transition-state theory on rev-vdW-DF2//r2SCAN+rVV10 gives MoCl5 adsorbed on a full inhibitor layer of butanethiol (bound by BuSH → C4H9S* + ½ H2; 7.0 per nm²) on bare Rh(111) (0.99 nm² cell) (remark: not checked against measurements; its electronic state is in doubt; r2SCAN+rVV10's magnetism here may be an artefact; the adsorbed precursor is ionized, so this holds only at about one per cell; with estimated vibrations) an Arrhenius activation energy of molecular desorption at 400 °C of 0.75 eV, a 250 °C rate constant for desorption as the intact molecule, as log10(k/s⁻¹) of 9.6, a 400 °C rate constant for desorption as the intact molecule, as log10(k/s⁻¹) of 11.2 and a 550 °C rate constant for desorption as the intact molecule, as log10(k/s⁻¹) of 12.2. transition-state theory on ωB97M-V//r2SCAN+rVV10 predicts that HfCl4 adsorbed on a full inhibitor layer of methanethiol (bound by MeSH + OH* → CH3S* + H2O; 3.3 per nm²), less one molecule per cell, on amorphous HfO2 surface with an OH density of 6.7 nm⁻² (1.19 nm² surface unit cell) (remark: not checked against measurements; one patch of a glass that a learned potential made; with estimated vibrations) has an Arrhenius activation energy of molecular desorption at 250 °C of 1.79 eV, a 150 °C rate constant for desorption as the intact molecule, as log10(k/s⁻¹) of -3.5, a 250 °C rate constant for desorption as the intact molecule, as log10(k/s⁻¹) of 0.6 and a 350 °C rate constant for desorption as the intact molecule, as log10(k/s⁻¹) of 3.3. transition-state theory on ωB97M-V//r2SCAN+rVV10 predicts that (cyclopentadienyl)tris(dimethylamido)hafnium adsorbed on Si(100)-2×1 fully covered by H–Si–Si–OH dimers with the same orientation along the row (1.18 nm² surface unit cell) (remark: not checked against measurements) has an Arrhenius activation energy of molecular desorption at 250 °C of 0.96 eV, a 150 °C rate constant for desorption as the intact molecule, as log10(k/s⁻¹) of 9.2, a 250 °C rate constant for desorption as the intact molecule, as log10(k/s⁻¹) of 11.4 and a 350 °C rate constant for desorption as the intact molecule, as log10(k/s⁻¹) of 12.9. transition-state theory on optB88-vdW//r2SCAN+rVV10 gives MoCl5 adsorbed on a full inhibitor layer of butanethiol (bound by BuSH → C4H9S* + ½ H2; 5.0 per nm²), less one molecule per cell, on Mo(110), with half a layer of O in threefold hollows (2×1) (1.82 nm² cell) (remark: not checked against measurements; each molecule is taken to wait as the bound ion; the adsorbed precursor is ionized, so this holds only at about one per cell; the reference layer relaxed to a lower form; with estimated vibrations) an Arrhenius activation energy of molecular desorption at 400 °C of 1.39 eV, a 250 °C rate constant for desorption as the intact molecule, as log10(k/s⁻¹) of 3.4, a 400 °C rate constant for desorption as the intact molecule, as log10(k/s⁻¹) of 6.4 and a 550 °C rate constant for desorption as the intact molecule, as log10(k/s⁻¹) of 8.3. transition-state theory on rev-vdW-DF2//r2SCAN+rVV10 predicts that H2 adsorbed on amorphous Al2O3 with 7.2 OH per nm², carrying the product of O-H* + MoCp2H2 → O-MoH2(C5H5)* + CpH (1.11 nm² surface unit cell) (remark: not checked against measurements; one patch of a glass that a learned potential made; the slab has a lower form) has an Arrhenius activation energy of molecular desorption at 250 °C of 0.01 eV, a 150 °C rate constant for desorption as the intact molecule, as log10(k/s⁻¹) of 12.7, a 250 °C rate constant for desorption as the intact molecule, as log10(k/s⁻¹) of 12.7, a 350 °C rate constant for desorption as the intact molecule, as log10(k/s⁻¹) of 12.7 and a 450 °C rate constant for desorption as the intact molecule, as log10(k/s⁻¹) of 12.7. transition-state theory on r2SCAN+rVV10 predicts that MoCl5 adsorbed on a full inhibitor layer of ethanol (bound by EtOH → C2H5O* + H*; 5.1 per nm²), less one molecule per cell, on bare C54-phase TiSi2(001) (1.57 nm² surface unit cell) (remark: not checked against measurements; the slab has a lower form; with estimated vibrations) has an Arrhenius activation energy of molecular desorption at 400 °C of 2.48 eV, a log10 of the pre-exponential factor for molecular desorption in s⁻¹ at 400 °C of 19.4, a 250 °C rate constant for desorption as the intact molecule, as log10(k/s⁻¹) of -4.6, a 400 °C rate constant for desorption as the intact molecule, as log10(k/s⁻¹) of 0.8 and a 550 °C rate constant for desorption as the intact molecule, as log10(k/s⁻¹) of 4.2. transition-state theory on optB88-vdW//r2SCAN+rVV10 predicts that H2 adsorbed on amorphous SiO2 with 4.1 OH per nm², carrying the product of O-H* + Ru(acac)2(CO)2 → O-Ru(acac)(CO)2* + Hacac (1.45 nm² surface unit cell) (remark: not checked against measurements; one patch of a glass that a learned potential made; the precursor's own reaction is doubtful; the slab has a lower form) has an Arrhenius activation energy of molecular desorption at 250 °C of 0.54 eV, a 150 °C rate constant for desorption as the intact molecule, as log10(k/s⁻¹) of 9.1, a 250 °C rate constant for desorption as the intact molecule, as log10(k/s⁻¹) of 10.3, a 350 °C rate constant for desorption as the intact molecule, as log10(k/s⁻¹) of 11.1 and a 450 °C rate constant for desorption as the intact molecule, as log10(k/s⁻¹) of 11.7. transition-state theory on rev-vdW-DF2//r2SCAN+rVV10 predicts that (2,4-dimethylpentadienyl)(ethylcyclopentadienyl)ruthenium adsorbed on a full inhibitor layer of acetylacetone (enol) (bound by Hacac → C5H7O2* + ½ H2; 2.7 per nm²), less one molecule per cell, on bare Cu(111) (1.48 nm² cell) (remark: not checked against measurements; with estimated vibrations) has an Arrhenius activation energy of molecular desorption at 250 °C of 0.82 eV, a 150 °C rate constant for desorption as the intact molecule, as log10(k/s⁻¹) of 9.1, a 250 °C rate constant for desorption as the intact molecule, as log10(k/s⁻¹) of 11.0 and a 350 °C rate constant for desorption as the intact molecule, as log10(k/s⁻¹) of 12.3. transition-state theory on rev-vdW-DF2//r2SCAN+rVV10 gives tetrakis(ethylmethylamido)hafnium adsorbed on Si3N4 (amorphous, 4.3 F and 4.3 NH per nm² of surface) (1.16 nm² surface unit cell) (remark: not checked against measurements; crowded by its periodic images; one patch of a glass that a learned potential made; the slab has a lower form) an Arrhenius activation energy of molecular desorption at 250 °C of 0.93 eV, a 150 °C rate constant for desorption as the intact molecule, as log10(k/s⁻¹) of 10.4 and a 250 °C rate constant for desorption as the intact molecule, as log10(k/s⁻¹) of 12.5. transition-state theory on rev-vdW-DF2//r2SCAN+rVV10 predicts that (cyclopentadienyl)tris(dimethylamido)hafnium adsorbed on a full inhibitor layer of aniline (bound by aniline → C6H6N* + ½ H2; 2.7 per nm²), less one molecule per cell, on bare W(110) (1.48 nm² cell) (remark: not checked against measurements; its electronic state is in doubt; with estimated vibrations) has an Arrhenius activation energy of molecular desorption at 250 °C of 0.90 eV, a 150 °C rate constant for desorption as the intact molecule, as log10(k/s⁻¹) of 8.4, a 250 °C rate constant for desorption as the intact molecule, as log10(k/s⁻¹) of 10.4 and a 350 °C rate constant for desorption as the intact molecule, as log10(k/s⁻¹) of 11.8. transition-state theory on r2SCAN+rVV10 gives HfCl4 adsorbed on a full inhibitor layer of 1,2-ethanedithiol (bound by ethanedithiol → C2H5S2* + ½ H2; 3.2 per nm²), less one molecule per cell, on clean (0001) surface of ruthenium (1.57 nm² surface unit cell) (remark: not checked against measurements; with estimated vibrations) an Arrhenius activation energy of molecular desorption at 250 °C of 2.83 eV, a log10 of the pre-exponential factor for molecular desorption in s⁻¹ at 250 °C of 17.6, a 150 °C rate constant for desorption as the intact molecule, as log10(k/s⁻¹) of -16.2, a 250 °C rate constant for desorption as the intact molecule, as log10(k/s⁻¹) of -9.7 and a 350 °C rate constant for desorption as the intact molecule, as log10(k/s⁻¹) of -5.3. transition-state theory on r2SCAN+rVV10 gives MoCl5 adsorbed on a full inhibitor layer of acetylacetone (enol) (bound by Hacac + OH* → C5H7O2* + H2O; 2.5 per nm²) on disordered RuO2 layer on Ru(0001), with 3.8 OH per nm² (a model of ruthenium's native oxide) (1.57 nm² surface unit cell) (remark: not checked against measurements; one patch of a glass that a learned potential made; with estimated vibrations) an Arrhenius activation energy of molecular desorption at 400 °C of 1.61 eV, a log10 of the pre-exponential factor for molecular desorption in s⁻¹ at 400 °C of 19.0, a 250 °C rate constant for desorption as the intact molecule, as log10(k/s⁻¹) of 3.5, a 400 °C rate constant for desorption as the intact molecule, as log10(k/s⁻¹) of 7.0 and a 550 °C rate constant for desorption as the intact molecule, as log10(k/s⁻¹) of 9.1. transition-state theory on rev-vdW-DF2//r2SCAN+rVV10 predicts that HfCl4 adsorbed on a full inhibitor layer of bis(dimethylamino)dimethylsilane (bound by SiMe2(NMe2)2 + H* → SiC4H12N* + C2H7N; 2.0 per nm²) on amorphous MoO3 with 4.1 OH/nm² (model of the native oxide on Mo) (1.46 nm² surface unit cell) (remark: not checked against measurements; one patch of a glass that a learned potential made; with estimated vibrations) has an Arrhenius activation energy of molecular desorption at 250 °C of 0.88 eV, a 150 °C rate constant for desorption as the intact molecule, as log10(k/s⁻¹) of 7.3, a 250 °C rate constant for desorption as the intact molecule, as log10(k/s⁻¹) of 9.3 and a 350 °C rate constant for desorption as the intact molecule, as log10(k/s⁻¹) of 10.7. transition-state theory on r2SCAN+rVV10 gives bis(ethylcyclopentadienyl)ruthenium adsorbed on distorted bare cubic TaN(100) surface (1.54 nm² surface unit cell) (remark: not checked against measurements; a structure isn't fully relaxed; the ideal slab's distortion is peculiar to this cell) an Arrhenius activation energy of molecular desorption at 250 °C of 1.11 eV, a log10 of the pre-exponential factor for molecular desorption in s⁻¹ at 250 °C of 17.5, a 150 °C rate constant for desorption as the intact molecule, as log10(k/s⁻¹) of 4.3, a 250 °C rate constant for desorption as the intact molecule, as log10(k/s⁻¹) of 6.8, a 350 °C rate constant for desorption as the intact molecule, as log10(k/s⁻¹) of 8.5 and a 450 °C rate constant for desorption as the intact molecule, as log10(k/s⁻¹) of 9.7. transition-state theory on rev-vdW-DF2//r2SCAN+rVV10 gives MoCl5 adsorbed on (111) face of TiN with a complete fluorine adlayer in the bulk-continuation nitrogen sites (0.93 nm² surface unit cell) (remark: not checked against measurements) an Arrhenius activation energy of molecular desorption at 250 °C of 0.45 eV, a 150 °C rate constant for desorption as the intact molecule, as log10(k/s⁻¹) of 11.6 and a 250 °C rate constant for desorption as the intact molecule, as log10(k/s⁻¹) of 12.6. transition-state theory on HSE06-D3(BJ)//r2SCAN+rVV10 gives tricarbonyl(trimethylenemethane)ruthenium adsorbed on hydroxylated rutile SnO2(110), with 4.7 terminal OH and 4.7 bridging OH per nm² (1.29 nm² cell) (remark: not checked against measurements; sensitive to the slab's thickness) an Arrhenius activation energy of molecular desorption at 250 °C of 0.49 eV, a 150 °C rate constant for desorption as the intact molecule, as log10(k/s⁻¹) of 11.0, a 250 °C rate constant for desorption as the intact molecule, as log10(k/s⁻¹) of 12.2 and a 350 °C rate constant for desorption as the intact molecule, as log10(k/s⁻¹) of 12.9. transition-state theory on rev-vdW-DF2//r2SCAN+rVV10 predicts that MoCl5 adsorbed on a full inhibitor layer of ethanol (bound by EtOH + OH* → C2H5O* + H2O; 3.4 per nm²) on amorphous WO3 with 4.1 OH per nm² (a model of tungsten's native oxide) (1.46 nm² cell) (remark: not checked against measurements; one patch of a glass that a learned potential made; with estimated vibrations) has an Arrhenius activation energy of molecular desorption at 400 °C of 0.76 eV, a 250 °C rate constant for desorption as the intact molecule, as log10(k/s⁻¹) of 9.9, a 400 °C rate constant for desorption as the intact molecule, as log10(k/s⁻¹) of 11.6 and a 550 °C rate constant for desorption as the intact molecule, as log10(k/s⁻¹) of 12.6. transition-state theory on optB88-vdW//r2SCAN+rVV10 predicts that MoCl5 adsorbed on clean CoSi2(111) terminated by a Si-Co-Si trilayer (1.10 nm² surface unit cell) (remark: not checked against measurements; a lower, reacted state exists) has an Arrhenius activation energy of molecular desorption at 250 °C of 2.22 eV, a 150 °C rate constant for desorption as the intact molecule, as log10(k/s⁻¹) of -8.0, a 250 °C rate constant for desorption as the intact molecule, as log10(k/s⁻¹) of -3.0, a 350 °C rate constant for desorption as the intact molecule, as log10(k/s⁻¹) of 0.5 and a 450 °C rate constant for desorption as the intact molecule, as log10(k/s⁻¹) of 2.9.